Simulation summary

With DFT-r2SCAN, we obtain for tetragonal F48SbSn8Ti7 (P4/mmm) a volume of 19.7 Å³/atom.
With DD-r2SCANH with spin-orbit coupling, we obtain for orthorhombic AgAlO2 an excess of the least direct gap over the band gap by DD-r2SCANH of 0.20 eV.